DFT results

rev-vdW-DF2 run on isomerization of the cyclic adsorbate cyclo[CCCHCH(O)CH]* to ring-opened CHCCCHCHO* on Rh(100) (remark: not checked against measurements) finished: ΔE_r (each adsorbed species calculated separately) = -0.62 eV
transition-state theory with Eckart tunneling on r²SCAN-D4//ωB97X-D3(BJ) run on gas-phase reaction of Pt(CH3)2 with HF giving the oxidative-addition product PtH(CH3)2F (remark: the same calculation in ωB97M-V missed its lab check on rates; may be far slower at low pressure) finished: log10 of the high-pressure-limit rate constant (cm³ molecule⁻¹ s⁻¹) at 100 °C = -15.8, log10 of the high-pressure-limit rate constant (cm³ molecule⁻¹ s⁻¹) at 200 °C = -15.1, log10 of the high-pressure-limit rate constant (cm³ molecule⁻¹ s⁻¹) at 300 °C = -14.6, log10 of the high-pressure-limit rate constant (cm³ molecule⁻¹ s⁻¹) at 400 °C = -14.3
r²SCAN run on amorphous Ga-Zn-O with Ga:Zn = 2:1, O atom (bonded to 1 Ga and 2 Zn; 2.93 Å from the defect) at an O vacancy (charge 0; the missing O was bonded to 3 Ga; nearest metals Ga at 1.4 Å, Ga at 1.6 Å, Ga at 2.0 Å, Zn at 3.4 Å and Ga at 3.5 Å) (remark: such values missed their lab check; a learned potential made the glass) finished: oxygen-17 quadrupolar coupling C_Q = 4.78 MHz, EFG tensor asymmetry = 0.57
ωB97X-D3(BJ) run on intermediate in the gas-phase ligand-exchange reaction Mo(CH2CHCH2)4 + BH3 → MoH(CH2CHCH2)3 + BH2CH2CHCH2, on the singlet surface, new bonds made with the old ones still present finished: separation of the boron and carbon atoms between which the reaction forms a bond = 1.63 Å, B–C Mayer BO (bond made in the reaction) = 0.97
r²SCAN+rVV10 run on a 3-atom Mn cluster on bare NiAl(110), lowest flat-lying form finished: closest Mn···Mn contact within the cluster = 2.83 Å, d_min(Ni_surf) = 2.46 Å, Bader charge transfer from the cluster to the support (positive when the cluster loses electrons) = 0.89 e, net spin magnetization of the cluster by Hirshfeld partitioning = 4.4 Bohr magnetons, cluster–support adhesion energy, E_adh (gas-phase cluster fixed in the adsorbed geometry as reference, positive for binding) = 6.95 eV
LC-ωPBE-D3(BJ)/SMD//B3LYP-D4 run on aqueous reaction with reactants CH3C(O)OOH and Si(OH)(CH3)(OSiH3)2 and products CH3COOH and Si(OH)(OCH3)(OSiH3)2, un-ionized molecules at 1 M in pure water, without explicit solvation (remark: checked against only a few measurements) finished: reaction Gibbs energy Δ_rG at 25 °C = -325.8 kJ mol⁻¹
PW6B95-D3(BJ)//ωB97X-D3(BJ) run on gas-phase conversion of SiBr4 to SiBr3SCH3 via protonolysis by CH3SH with release of HBr (remark: the same calculation in ωB97M-V missed its lab check on activation energies; part of the path wasn't followed, so the barrier may be higher) finished: singlet TS enthalpy relative to isolated reactants (T = 298 K) = 101.0 kJ mol⁻¹
r²SCAN with half a core hole run on amorphous In-Ga-O with In:Ga = 1:5, O atom (neighbours Ga at 1.88 Å (which has 4 O), Ga at 1.98 Å (5 O), Ga at 2.18 Å (5 O)), quenched structure 4, no defects, broadening of 1 eV, energy axis shifted so the ZnO peak matches experiment (remark: not checked against measurements; a learned potential made the glass) finished: absolute height of the 1st of 2 peaks in the oxygen K-edge absorption spectrum = 1.29 Mb, oxygen K-edge photoabsorption cross section at peak 2 of 2 = 1.05 Mb
GGA-PBEsol run on amorphous InGaZnO4 with 6.9 OH per nm², band of the Si-H stretch of SiH2 bonded to two O (the lower in wavenumber of 2 such; one mode per cell) at the reacting site after the step O-H* + O-SiH2(NHtBu)* → (O)2SiH2* + tBuNH2 (earlier: SiH2(NHtBu)2 binds at O-H and loses NHtBu as tBuNH2), 1.2 nm² cell (remark: such values missed their lab check in r2SCAN+rVV10; one small patch, and a learned potential made the glass; the product may have lower forms) finished: vibrational frequency in the harmonic approximation = 2037 1/cm
ωB97X-V run on first-order saddle point on the gas-phase protolysis pathway from WCl6 + CH3CH2OH to W(CH3CH2O)Cl5 + HCl, singlet-state reaction finished: magnitude of ν_imag = 751 1/cm, Hirshfeld partial charge summed over the first reactant's atoms = -0.11 e
r²SCAN run on •N=Si2 center near the interface of Si3N4 on Si(001), 1.6 Å into the amorphous Si3N4 from interface 2, total charge -1, reaction: N-H → bare N + H in a nearby bond (remark: one path at one site in one model; the bonds that change differ from those named; the products have a lower arrangement; not checked against measurements) finished: energy of the final state relative to the neutral passivated site alone and an electron at the conduction edge of Si = 2.55 eV
r²SCAN run on monoclinic GaAl7N8 (Cm, No. 8), Ca-for-Ga substitution (Ca_Ga), ordered phase of the alloy finished: number of unpaired electrons in the 0 charge state = 1, number of unpaired electrons in the -1 charge state = 0.0